Simulation summary

At the TASK on r²SCAN geometries level, ZnO:In (P6₃mc) with [In] = 8.8×10²⁰ cm⁻³ (2.08% of Zn sites) (non-SOC calculation, ordered array of neutral impurities, host at its undoped r2SCAN lattice constants) (remark: the same calculation in HSE06 missed its lab check) shows a calculated doped-minus-undoped band gap difference using the host-like band edges of -0.144 eV.
At the TASK on r²SCAN geometries level, In2O3 (cubic, Ia-3) with a substitutional Tl content of 9.5×10²⁰/cm³ (3.12% of In lattice sites) (neutral dopant in a periodic supercell, site coordinated by 6 O, undoped r2SCAN lattice parameters, site symmetry 2, without SOC) (remark: the same calculation in HSE06 missed its lab check; another form is close in energy, and other methods may prefer it; other states lie between the host-like edges) shows a calculated doped-minus-undoped band gap difference using the host-like band edges of -0.132 eV.
At the TASK on r²SCAN geometries level, 3C-SiC (F-43m) containing 1.8×10²¹ cm⁻³ of substitutional Ge_Si (3.7% of the Si sublattice) (non-SOC calculation, ordered array of neutral impurities, host at its undoped r2SCAN lattice constants) (remark: the same calculation in HSE06 missed its lab check) shows a calculated doped-minus-undoped band gap difference using the host-like band edges of 0.008 eV.
According to LAK on r²SCAN geometries, InP (space group F-43m) doped with Te to 1.2×10²¹ cm⁻³ (6.25% substitution of P) (periodically arranged neutral impurities, cell dimensions from r2SCAN+rVV10 for the undoped crystal, no spin-orbit interaction) (remark: the same calculation in HSE06 missed its lab check) has a calculated doped-minus-undoped band gap difference using the host-like band edges of 0.021 eV.
At the TASK on r²SCAN geometries level, rhombohedral (R3m) InGaZnO4 in which 6.25% of the Zn is replaced by Sb ([Sb] = 7.7×10²⁰ cm⁻³) (layered Ga/Zn ordering, periodically repeated neutral impurities of Cs symmetry, r2SCAN lattice of the pure host crystal, spin-orbit coupling not included) (remark: the same calculation in HSE06 missed its lab check) shows a calculated doped-minus-undoped band gap difference using the host-like band edges of 0.275 eV.
At the TASK on r²SCAN+rVV10 geometries level, 2H-WSe2 (space group P63/mmc) doped with 2.0×10²¹ cm⁻³ arsenic occupying 6.25% of the selenium sites (ordered uncharged dopants in a bulk layered crystal, r2SCAN+rVV10-optimized lattice of the undoped material, spin-orbit effects ignored) (remark: the same calculation in HSE06 missed its lab check) shows a calculated doped-minus-undoped band gap difference using the host-like band edges of -0.178 eV.
According to TASK on r²SCAN geometries, 3C-SiC (F-43m) with Bi on 3.7% of the Si sites (1.8×10²¹ cm⁻³) (periodic array of neutral dopants, at the undoped r2SCAN lattice, no spin-orbit coupling) (remark: the same calculation in HSE06 missed its lab check) has a calculated doped-minus-undoped band gap difference using the host-like band edges of -0.030 eV.
At the TASK on r²SCAN geometries level, Si3Ge (space group P-4m2) with 4.17% of the Si atoms replaced by N (1.5×10²¹ cm⁻³) (ordered alloy, periodic array of neutral dopants, site beside 4 Si, at the undoped r2SCAN lattice, site symmetry m, no spin-orbit coupling) (remark: not checked against measurements; another form is close in energy, and other methods may prefer it; other states lie between the host-like edges) shows a calculated doped-minus-undoped band gap difference using the host-like band edges of 0.101 eV.
According to TASK on r²SCAN geometries, SnO2 (P42/mnm) with As on 6.25% of the Sn sites (1.7×10²¹ cm⁻³) (periodic array of neutral dopants, at the undoped r2SCAN lattice, no spin-orbit coupling) (remark: the same calculation in HSE06 missed its lab check) has a calculated doped-minus-undoped band gap difference using the host-like band edges of -0.609 eV.
According to TASK on r²SCAN geometries, rhombohedral (R3m) InGaZnO4 in which 4% of the Ga is replaced by Sn ([Sn] = 4.9×10²⁰ cm⁻³) (crystalline, separate Ga and Zn layers, periodic dopants (q = 0), undoped r2SCAN cell, w/o SOC) (remark: the same calculation in HSE06 missed its lab check) has a calculated doped-minus-undoped band gap difference using the host-like band edges of -0.103 eV.
According to r²SCAN, B-doped β-Ga2O3 (C2/m, 8.33% of Ga sites substituted, 3.2×10²¹ cm⁻³) (periodically repeated neutral dopants, site with 4 O neighbors, r2SCAN lattice constants of the pristine host, no SOC) (remark: the same calculation in HSE06 missed its lab check; other states lie between the host-like edges) has a calculated doped-minus-undoped band gap difference using the host-like band edges of 0.157 eV.
At the LAK on r²SCAN geometries level, SiGe:Sb (F-43m, N_Sb = 8.7×10²⁰ cm⁻³, 3.7% of Ge sites) (atomically ordered alloy, neutral dopants on a regular lattice, r2SCAN cell of the dopant-free crystal, SOC off) (remark: the same calculation in HSE06 missed its lab check) shows a calculated doped-minus-undoped band gap difference using the host-like band edges of -0.015 eV.
At the TASK on r²SCAN geometries level, β-Ga2O3 (C2/m) with Br on 5.56% of the O sites (3.2×10²¹ cm⁻³) (periodic array of neutral dopants, site beside 3 Ga (1 of them tetrahedral), at the undoped r2SCAN lattice, no spin-orbit coupling) (remark: the same calculation in HSE06 missed its lab check; forms that distort the whole host were lower) shows a calculated doped-minus-undoped band gap difference using the host-like band edges of -0.421 eV.
At the TASK on r²SCAN geometries level, Si (Fd-3m) with Ga on 1.56% of the Si sites (7.7×10²⁰ cm⁻³) (periodic array of neutral dopants, at the undoped r2SCAN lattice, no spin-orbit coupling) (remark: the same calculation in HSE06 missed its lab check) shows a calculated doped-minus-undoped band gap difference using the host-like band edges of -0.075 eV.
According to TASK on r²SCAN geometries, In2O3 (cubic, Ia-3) with a substitutional Ga content of 4.8×10²⁰/cm³ (1.56% of In lattice sites) (neutral dopant in a periodic supercell, site coordinated by 6 O, undoped r2SCAN lattice parameters, site symmetry -3, without SOC) (remark: the same calculation in HSE06 missed its lab check; another form is close in energy, and other methods may prefer it) has a calculated doped-minus-undoped band gap difference using the host-like band edges of -0.014 eV.
At the r²SCAN level, InGaZnO4 (R3m) containing 3.1×10²¹ cm⁻³ of Lu_Ga defects (25% of Ga sites) (crystalline, separate Ga and Zn layers, periodic dopants (q = 0), undoped r2SCAN cell, w/o SOC) (remark: the same calculation in HSE06 missed its lab check) shows a calculated doped-minus-undoped band gap difference using the host-like band edges of 0.173 eV.
According to TASK on r²SCAN geometries, 3C-SiC (F-43m) containing 3.0×10²¹ cm⁻³ of substitutional Bi_Si (6.25% of the Si sublattice) (non-SOC calculation, ordered array of neutral impurities, host at its undoped r2SCAN lattice constants) (remark: the same calculation in HSE06 missed its lab check) has a calculated doped-minus-undoped band gap difference using the host-like band edges of 0.005 eV.
According to TASK on r²SCAN geometries, bulk Ge (Fd-3m) containing In_Ge defects at a site fraction of 0.463% (2.0×10²⁰ cm⁻³) (periodically doped with neutral impurities, r2SCAN cell parameters from before doping, excluding SOC, CB edge read at the L point) (remark: the same calculation in HSE06 missed its lab check; the band edge that is followed isn't the host's outermost in this method) has a calculated doped-minus-undoped band gap difference using the host-like band edges of -0.028 eV.
According to TASK on r²SCAN geometries, ZnO (P63mc) with La on 6.25% of the Zn sites (2.6×10²¹ cm⁻³) (periodic array of neutral dopants, at the undoped r2SCAN lattice, no spin-orbit coupling) (remark: the same calculation in HSE06 missed its lab check) has a calculated doped-minus-undoped band gap difference using the host-like band edges of -0.084 eV.
According to HSE06 on r²SCAN geometries, ZnO:Sb (P6₃mc) with [Sb] = 8.8×10²⁰ cm⁻³ (2.08% of Zn sites) (neutral dopant in a 3m configuration, repeated periodically, cell clamped at the dopant-free r2SCAN lattice, SO coupling ignored) (remark: this method missed its lab check; another form is close in energy, and other methods may prefer it) has a calculated doped-minus-undoped band gap difference using the host-like band edges of 0.171 eV.
According to LAK on r²SCAN+rVV10 geometries, Nb-substituted 2H-MoS2 (P63/mmc, 2% of Mo replaced, N_Nb = 3.7×10²⁰ cm⁻³) (ordered uncharged dopants in a bulk layered crystal, r2SCAN+rVV10-optimized lattice of the undoped material, spin-orbit effects ignored) (remark: the same calculation in HSE06 missed its lab check) has a calculated doped-minus-undoped band gap difference using the host-like band edges of -0.026 eV.
According to HSE06 on r²SCAN geometries, SiGe:Al (F-43m, N_Al = 7.3×10²⁰ cm⁻³, 3.12% of Ge sites) (atomically ordered alloy, neutral dopants on a regular lattice, r2SCAN cell of the dopant-free crystal, SOC off) (remark: this method missed its lab check) has a calculated doped-minus-undoped band gap difference using the host-like band edges of -0.071 eV.
According to HSE06 on r²SCAN geometries, P63mc ZnO containing 2.6×10²¹ cm⁻³ of Al_Zn substitutional defects (6.25% of Zn sites) (non-SOC calculation, ordered array of neutral impurities, host at its undoped r2SCAN lattice constants) (remark: this method missed its lab check) has a calculated doped-minus-undoped band gap difference using the host-like band edges of -0.300 eV.
At the TASK on r²SCAN geometries level, P63mc GaN containing 2.7×10²¹ cm⁻³ of Sn_Ga substitutional defects (6.25% of Ga sites) (non-SOC calculation, ordered array of neutral impurities, host at its undoped r2SCAN lattice constants) (remark: the same calculation in HSE06 missed its lab check) shows a calculated doped-minus-undoped band gap difference using the host-like band edges of -0.344 eV.
According to LAK on r²SCAN geometries, P63mc ZnO containing 1.2×10²¹ cm⁻³ of In_Zn substitutional defects (2.78% of Zn sites) (non-SOC calculation, ordered array of neutral impurities, host at its undoped r2SCAN lattice constants) (remark: the same calculation in HSE06 missed its lab check) has a calculated doped-minus-undoped band gap difference using the host-like band edges of -0.123 eV.
At the TASK on r²SCAN geometries level, 3C-SiC (F-43m) containing 1.8×10²¹ cm⁻³ of substitutional P_C (3.7% of the C sublattice) (non-SOC calculation, ordered array of neutral impurities, host at its undoped r2SCAN lattice constants) (remark: the same calculation in HSE06 missed its lab check) shows a calculated doped-minus-undoped band gap difference using the host-like band edges of -0.186 eV.
At the HSE06 on r²SCAN geometries level, F-doped β-Ga2O3 (C2/m, 5.56% of O sites substituted, 3.2×10²¹ cm⁻³) (periodic neutral impurity centers of Cs symmetry, first shell of 3 Ga with 1 in tetrahedral coordination, pristine r2SCAN lattice vectors, non-SOC calculation) (remark: this method missed its lab check; another form is close in energy, and other methods may prefer it) shows a calculated doped-minus-undoped band gap difference using the host-like band edges of -0.415 eV.
According to HSE06 on r²SCAN geometries, InP:Cd (F-43m, N_Cd = 6.1×10²⁰ cm⁻³, 3.12% of In sites) (periodically arranged neutral impurities, cell dimensions from r2SCAN+rVV10 for the undoped crystal, no spin-orbit interaction) (remark: this method missed its lab check) has a calculated doped-minus-undoped band gap difference using the host-like band edges of -0.035 eV.
At the HSE06 on r²SCAN geometries level, P-doped 4H-SiC (P6₃mc, 3.0×10²¹ cm⁻³, 6.25% of Si sites substituted) (ordered array of neutral impurities on quasi-cubic (k) sites, 4 nearest-neighbor C, pure host's r2SCAN lattice, local symmetry 3m, spin-orbit coupling neglected) (remark: this method missed its lab check; another form is close in energy, and other methods may prefer it) shows a calculated doped-minus-undoped band gap difference using the host-like band edges of -0.101 eV.
At the TASK on r²SCAN geometries level, InGaZnO4 (R3m) with Ta on 25% of the Ga sites (3.1×10²¹ cm⁻³) (crystal with Ga and Zn in separate layers, periodic array of neutral dopants, at the undoped r2SCAN lattice, no spin-orbit coupling) (remark: the same calculation in HSE06 missed its lab check) shows a calculated doped-minus-undoped band gap difference using the host-like band edges of 0.102 eV.
According to LAK on r²SCAN geometries, aluminum-doped 3C-SiC (F-43m) with [Al_Si] = 4.5×10²⁰ cm⁻³ (0.926% of that sublattice) (non-SOC calculation, ordered array of neutral impurities, host at its undoped r2SCAN lattice constants) (remark: the same calculation in HSE06 missed its lab check) has a calculated doped-minus-undoped band gap difference using the host-like band edges of -0.026 eV.
At the HSE06 on r²SCAN geometries level, SiGe (F-43m) with C on 6.25% of the Ge sites (1.5×10²¹ cm⁻³) (ordered alloy, periodic array of neutral dopants, at the undoped r2SCAN lattice, no spin-orbit coupling) (remark: this method missed its lab check; other states lie between the host-like edges) shows a calculated doped-minus-undoped band gap difference using the host-like band edges of -0.009 eV.